Simulation summary

1. K3CuC4N4 (R3c), As dopant on a C site (As_C) (2-fold site), 1-in-8 replacement: DFT-PBEsol calculated largest spacing between adjacent energy levels near the Fermi level 2.232 eV, calculated HOMO-LUMO gap 0.000 eV
2. Ag2PbSnCl6 (R3): DFT-r2SCAN calculated largest spacing between adjacent energy levels near the Fermi level 3.290 eV, calculated HOMO-LUMO gap 3.290 eV